First-principles data

LaZrNi<sub>2</sub>As<sub>2</sub> (#164); r2SCAN; permittivity at 633 nm (ε1) 4.6; permittivity at 633 nm (ε2) 14
CuP<sub>2</sub>O<sub>6</sub> (#15); r2SCAN; electron density of states mass 27 m_e; effective density of conduction states at 300 K 3.5e+21 per cm³; distance to the next conduction band of its spin 3.05 eV; hole mass 11 m_e; hole density of states mass 15 m_e; effective density of valence states at 300 K 1.5e+21 per cm³
Sc<sub>2</sub>InO (#63); r2SCAN; shear modulus 45.5 GPa; Young's modulus 118 GPa; Poisson ratio 0.30; density 5.24 g/cm³; hydrostatic bulk modulus 97.5 GPa; universal anisotropy index 3.5
ThZrGe<sub>2</sub>O<sub>8</sub> (#119); r2SCAN; field gradient Vzz (Th) 25.3 ×10²¹ V/m²; field gradient's asymmetry (Th) 0.00; quadrupole coupling size (Th) 1904 MHz; highest NQR line (Th) 571 MHz; field gradient Vzz (Zr) -0.48 ×10²¹ V/m²; field gradient's asymmetry (Zr) 0.00